## Nb5In2 (C2/m), (001)-oriented surface, t_film = 14.7 Å
r²SCAN+SOC results
work function: 3.81 eV

## Sr2Sb (I4/mmm), (100)-oriented surface, t_film = 7.4 Å
PBEsol results
work function: 2.69 eV